First-principles data

Within PBEsol on r2SCAN geometries, iron impurity atoms dissolved in hexagonal MoC (P-6m2, No. 187) (chemical potentials bounded by the elemental phases or spontaneous vacancy formation, competing compounds not considered) (remark: the same calculation in r2SCAN missed its lab check; this route is in doubt) is found to have an equilibrium activation energy of diffusion by C vacancies, from its most stable site (Mo-rich) of 6.34 eV and an equilibrium activation energy of diffusion by C vacancies, from its most stable site (C-rich) of 7.69 eV.